Computed values

- Ba1 F6 Mn1 Zn1 in P312, No. 149: LDA+U magnetic moment per atom 0.56 Bohr magnetons per atom
- Co2 Fe5 Pt1 in R3m, No. 160, under biaxial strain of +4.5% in the (0001) plane: r2SCAN magnetic moment per atom 2.38 Bohr magnetons per atom